When rhombohedral Ni3CoSi4 in R3 (+2% strain along the [0001] axis, no transverse cell relaxation) is calculated with r²SCAN, the DOS near E_F (about ±0.2 eV) is 0.255 states/eV per atom, the energy relative to the unstrained structure is 4.472 meV atom⁻¹ and the σ (uniaxial, tension positive) is 6.389 GPa.
We ran MACE-MPA-0 (machine-learned potential) on trigonal Ga2InN2As in P3m1 and found that its enthalpy of formation is -0.09 eV atom⁻¹.